Calculated properties

## rhombohedral Co$_{7}$Ti$_{4}$Ge$_{3}$Si$_{3}$ in R3m, no. 160, P = 2 GPa
vdW-DF-cx results
density of states within about 0.4 eV of the Fermi level: 0.723 states/eV per atom

## trigonal ReMo$_{2}$WS$_{8}$ in P3m1, no. 156, (0001) plane strained biaxially by -1%
optB88-vdW results
density of states within about 0.4 eV of the Fermi level: 0.245 states/eV per atom
largest spin moment on one atom: 0.002 μB

## orthorhombic PtCoW$_{2}$P$_{2}$ in Pmn2$_{1}$, no. 31, (001) in-plane biaxial strain of -1.5%, no out-of-plane cell relaxation
PBE results
density of states within about 0.4 eV of the Fermi level: 0.604 states/eV per atom
energy relative to the unstrained cell: 10.79 meV/atom
mean in-plane stress, positive in tension: -8.731 GPa

## monoclinic W$_{3}$VGe$_{2}$Si$_{6}$ in Cm, no. 8, (100) plane strained biaxially by -1%
PBE results
density of states within about 0.4 eV of the Fermi level: 0.258 states/eV per atom

## NbMo3Se8 in Pmm2, -1.5% uniaxial strain along [001]
PW91 results
density of states within about 0.4 eV of the Fermi level: 0.275 states/eV per atom

## monoclinic Nb$_{4}$TiZrN$_{6}$ in C2, no. 5, P = 3 GPa
r2SCAN results
density of states within about 0.4 eV of the Fermi level: 0.355 states/eV per atom

## hcp In
PBE+D3(BJ) results
density of states within about 0.4 eV of the Fermi level: 0.472 states/eV per atom
energy relative to the R-3m structure: -0.81 meV/atom

## half-Heusler BiPtLu
PBEsol results
density of states within about 0.4 eV of the Fermi level: 0.087 states/eV per atom